First-principles data

According to HSE06 on r2SCAN geometries, an O atom (bonded to 1 In, 1 Ga and 1 Zn; 3.26 Å from the defect) at an O vacancy (charge +2; the missing O was bonded to 1 In, 1 Ga and 1 Zn; nearest metals Ga at 2.1 Å, In at 2.4 Å, Zn at 2.4 Å, Zn at 2.8 Å and In at 3.2 Å) in InGaZnO₄ (amorphous, low density, 5.24 g/cm³) (remark: such values missed their lab check; a learned potential made the glass) has a quadrupole coupling C_Q of ¹⁷O of 3.15 MHz.
According to ωB97M-V//ωB97X-D3(BJ), gaseous HfCpF (name: (cyclopentadienyl)fluorohafnium) (remark: spin-contaminated; not a one-electron transition, so may not be a spectrum's first strong band) has a Hf 6s share of the orbital emptied by vertical ionization of 54 %, a Hf 5d share of the orbital emptied by vertical ionization of 41 % and a root-mean-square radius of the orbital emptied by vertical ionization of 1.8 Å.
At the r2SCAN+rVV10 level, monoclinic (P21/c) HfO₂ with Y on 12.5% and Si on 6.25% of cation sites and compensating vacancies on 3.12% of O sites (σ = 0, single SQS configuration, Hf₂₆Y₄Si₂O₆₂) shows a mean Born effective charge of Y of 3.89 e, a mean Born effective charge of Hf of 5.04 e, a mean Born effective charge of Si of 3.91 e and a mean Born effective charge of O of -2.49 e.
At the a collision-limit estimate on PBE0-D3(BJ) level, the gas-phase reaction LaBr → La + Br (remark: not checked against measurements; a ground state's spin is unsure; spin-orbit coupling is treated only roughly) shows a log10 of an upper bound on the high-pressure rate constant in s⁻¹ (200 °C) of -33.9, a log10 of an upper bound on the high-pressure rate constant in s⁻¹ (300 °C) of -25.5 and a log10 of an upper bound on the high-pressure rate constant in s⁻¹ (400 °C) of -19.6.
According to LDA on r2SCAN+rVV10 geometries, Al_Zn at the 180° (101̄0) domain wall in wurtzite ZnO (zigzag-type IDB*, defect charge state +1, defect coverage of one per 201 Å² of wall, planar wall displacement) (remark: not checked against measurements; uncorrected for its images' field, which can attract the wall) has a barrier for the wall to step through the defect (easier direction) of 2.794 eV, a barrier for the wall to step through the defect (harder direction) of 2.948 eV, a highest overall climb for the wall to pass the defect (easier direction) of 3.218 eV and a highest overall climb for the wall to pass the defect (harder direction) of 3.221 eV.
At the RPBE level, an interstitial F atom at the TiN(111)/Al₃Sc(111) coincidence interface with Ti termination on the TiN side (0.87 nm² of interface per solute atom, surface cell ratio 1:4, relative rotation 0°, residual TiN strain -3.4% / -3.4%) (remark: the same calculation in r2SCAN missed its lab check; an idealized interface, with no sites tried inside the TiN; the conductor would break within itself first) shows a Rice-Wang change in the work of separation per solute atom (negative if embrittling) (solute on the Al3Sc fracture surface) of -2.05 eV.
According to PW6B95-D3(BJ)//ωB97X-D3(BJ), the gas-phase ligand exchange Ni(CH2CHCH2)Cp + AlH3 → NiHCp + AlH2(CH2CHCH2) (remark: not checked against measurements; part of the path wasn't followed, so the barrier may be higher) has a transition-state enthalpy at 298 K (relative to the separated reactants, triplet path, step 1 of 2) of -57.5 kJ/mol.
At the harmonic transition-state theory on rev-vdW-DF2 level, SiClN(CH₃)₂(ads) → N(CH₃)₂(ads) + SiCl(ads) on IrSi(011) with Si termination, axes b < a < c (remark: this method missed its lab check on barriers) shows a log10 of the forward rate constant in s⁻¹ (200 °C) of 6.0, a log10 of the forward rate constant in s⁻¹ (300 °C) of 7.4, a log10 of the forward rate constant in s⁻¹ (400 °C) of 8.3 and a log10 of the backward rate constant in s⁻¹ (300 °C, per site at unit coverages) of 11.2.